DFT results

WMoSiN (space group Pmm2) by hybrid DFT (HSE06) => calculated VBM–CBM gap 0.00 eV
rhombohedral InBiTe2 (space group #166) by hybrid DFT (HSE06) => elastic stiffness constant C44 33.54 GPa, ν_H 0.214, speed of sound (longitudinal, polycrystalline) 2.903 km/s, aggregate shear-wave velocity V_S 1.751 km/s, Debye temperature (elastic) 178.4 K